Calculated properties

Within hybrid DFT (HSE06), the Ru interstitial (Ru_i) in cadmium telluride is found to have a minimum Ru–Te interatomic distance in charge state +2 of 2.70 Å, a minimum Ru–Te interatomic distance in charge state +1 of 2.80 Å and a minimum Ru–Cd interatomic distance in charge state 0 of 2.61 Å.